Calculated properties

formula & space group & functional & modulus of rigidity (G) [GPa] & Young's modulus of elasticity [GPa] & Poisson's ratio ν & ρ [g/cm³] & inverse volume compressibility [GPa] & universal elastic anisotropy index \\
\hline
GaInRh$_{4}$Sc$_{2}$ & P4/mmm & r2SCAN & 84.8 & 219 & 0.29 & 9.16 & 173 & 0.05 \\